Simulation summary

1. ZnKSb (P63/mmc, hexagonal), (11-20) facet: PBE specific surface energy 0.38 J/m2
2. KCuO2H2 (P21/c, monoclinic), (001) facet: r2SCAN+rVV10 specific surface energy 0.23 J/m2
3. PdCu4 (P213), (100) surface: PBE specific surface energy 1.32 J/m2
4. Al3AuLa (I4mm, tetragonal), (110) facet: PBE specific surface energy 1.24 J/m2
5. SmRh (Pm-3m), (111) surface: PBE specific surface energy 1.18 J/m2
6. ZrSiTe (zirconium silicon telluride) (P4/nmm, tetragonal), (001) facet: PBE specific surface energy 0.03 J/m2
7. zinc-blende GeSi, (111) facet: r2SCAN+rVV10 (remark: may be polar) specific surface energy 1.73 J/m2
8. TaCaN2 (R-3m, rhombohedral), (10-14) facet: PBE specific surface energy 0.82 J/m2